First-principles data

Zn2PdO4 (zinc palladium oxide) (P4122), (210) surface plane by r²SCAN -> γ_surf 1.60 J m⁻²
Ag13Cu4Te3I15 (Pmm2), (001) surface by r2SCAN+rVV10 -> γ_surf 0.22 J m⁻²
SrZnO2 (Pnma), (012) surface by r²SCAN -> γ_surf 1.10 J m⁻²
CaWN2 (calcium tungsten nitride) (P63/mmc), (10-13) surface plane by r²SCAN -> γ_surf 1.96 J m⁻²